Task: estimate the r2SCAN with semicore states result for an O atom (bonded to 1 In and 2 Ga at 1.86 to 2.23 Å) in amorphous InGaZnO₄ generated with a cooling rate of 270 K/ps (pristine, quenched model 3) (remark: such values missed their lab check; a learned potential made the glass).
Answer: ¹⁷O QCC (C_Q) 5.41 MHz

Task: estimate the PBEsol on HSE06 geometries result for the Te–vacancy pair in c-silicon (charge -1, spin 1/2, about Cs symmetry, nucleus: Si with 4 Si at 2.36 Å, 4.01 Å from the atom with the most spin, mean of 2 alike) (remark: the isotropic part lacks core polarization).
Answer: isotropic ²⁹Si hyperfine parameter A_iso -10.0 MHz and ²⁹Si dipolar hyperfine coupling T (A∥ = a_iso + 2T) -2.41 MHz

Q: What does transition-state theory on r2SCAN+rVV10 give for the reaction O-H* + Hf(NMe2)4 → O-Hf(NMe2)3* + HNMe2 (Hf(NMe2)4 = tetrakis(dimethylamido)hafnium) at a full inhibitor layer of (diethylamino)trimethylsilane (bound by SiMe3(NEt2) + H* → SiC3H9* + C4H11N; 2.5 per nm²) on non-crystalline HfO₂ with 6.7 surface OH groups per square nanometer (at a gas pressure of 10 Pa, in a 1.19 nm² simulation cell) (remark: not checked against measurements; a surface atom is drawn up, over an unknown barrier; one patch of a glass that a learned potential made; the top may be a constrained point on the way into the layer; with estimated vibrations)?
A: The log10 of the back-reaction rate constant in s⁻¹ at 250 °C is 5.1.

Q: What does RPBE ΔSCF on r2SCAN+rVV10 geometries give for a Si atom (in SiH3; bonded to 3 H, and to 3 Cu of the surface) of the adsorbed product of the step SiH4 → SiH3* + H* on clean (111) surface of copper (adsorption density 1.14 nm⁻²) (remark: not checked against measurements; the product may have lower forms)?
A: The silicon 2p3/2 core-electron binding energy shift (ΔCEBE) from Si bonded to 4 H in gaseous SiH₄, after addition of the work function of the surface without adsorbate is -2.84 eV.